First-principles data

Q: What does r²SCAN give for the (210) surface of BaBiO3 [Pm-3m] (ending in BiO2 over BaO)?
A: The work function is 4.33 eV.

Q: What does r2SCAN+rVV10 give for the (201) face of monoclinic Ta5S8 [#12] (Ta termination above S)?
A: The surface energy is 1.18 J/m².

Q: What does r²SCAN give for the (100) face of gamma2-CoZn13 (Zn termination above 2 Zn)?
A: The tensile surface stress averaged over directions is 2.1 N/m.

Q: What does r²SCAN give for an isolated As impurity in orthorhombic Co3Ga2Ge [#65] (remark: it replaces Ge)?
A: The heat of solution at saturation is 0.76 eV and the change of volume is 1.7 Å³ per solute atom.

Task: estimate the CCSD(T) embedded in RPA+ result for interstitial Cl diffusion in carbon (C) (diamond-cubic, q=+1) (remark: In earlier runs, with the minimum in another orientation, r2SCAN's value in the smaller cell differed from the larger cell's by 0.24 eV; not checked against measurements).
Answer: migration barrier (in all three dimensions) 0.88 eV

Q: What does r2SCAN with HSE06 band edges give for a Cl dopant on an O site (Cl_O) in monoclinic Hf3O3N2 [#8] (site 2a at 0.81 0 0.32)?
A: The transition level above valence band (+1/0) is 3.54 eV, the transition level below conduction band (+1/0) is 0.89 eV, the transition level above valence band (0/-1) is 3.75 eV and the transition level below conduction band (0/-1) is 0.67 eV.

Task: estimate the r²SCAN result for interstitial H paired with interstitial H (H_i–H_i) in tetragonal zirconium silicate (ZrSiO4) [#141].
Answer: transition level above valence band (+2/0) 2.93 eV and transition level above valence band (0/-2) 4.77 eV

Q: What does r²SCAN give for the (010) surface of Ag3HfF7 [Cm] (ending in AgF over F)?
A: The tensile surface stress averaged over directions is 1.1 N/m.

Q: What does r²SCAN give for the (10-11) surface of Ba4HfRu3O12 [R-3m] (ending in Ba over O, from the bulk band edges)?
A: The electron affinity is 2.89 eV.

Task: estimate the r2SCAN with HSE06 band edges result for trigonal BaCa2MgSi2O8 [#147] (remark: only lower bounds).
Answer: p type limit above valence band 0.78 eV and n type limit below conduction band 1.50 eV

Q: What does r2SCAN with HSE06 band edges give for N on P's site in pyrite-type PtP2 [Pa-3] (in the growth that favours it most)?
A: The formation energy with Fermi level in mid gap is 2.41 eV.

Q: What does r²SCAN give for the (01-12) face of huntite-type YSc3(BO3)4 (half a layer of O termination above ScBO (out of YScB2O2), half a layer of O and O, from the bulk band edges)?
A: The electron affinity is 1.82 eV.

Q: What does r²SCAN give for the (100) face of L21 ScPd2In (ScIn termination above 2 Pd)?
A: The work function is 3.70 eV.

Q: What does r2SCAN+U+rVV10 give for trigonal CdMn2Br6 [#162]?
A: The exfoliation energy is 12.5 meV/Å², the exfoliation energy is 55 meV/atom, the layer ionisation energy is 7.00 eV and the layer electron affinity is 3.40 eV.

Q: What does DD-RSH-CAM give for Cu vacancy in CuMg2InS4 [I-42m] (remark: further charges may be stable)?
A: The transition level above valence band (0/-1) is 1.74 eV and the transition level below conduction band (0/-1) is 1.60 eV.

Q: What does HSE give for the (001) surface of α-BaZn2As2 [Pnma] (ending in Ba over As, from the bulk band edges)?
A: The ionization energy is 3.16 eV.